DD-PBE0 on HSE06 geometries run on cubic yttrium(III) oxide, Hf at the Y position paired with H in an interstitial position (Hf_Y–H_i), charge +1, spin 1/2, on the Y site with 6 O at a mean 2.28 Å, about C1 symmetry, nucleus: Hf with 6 O at 2.11 to 2.12 Å, part of the defect, 4.42 Å from the atom with the most spin (remark: this charge is never the stable one) finished: atomic spin population (Voronoi partitioning) = 0.001 electrons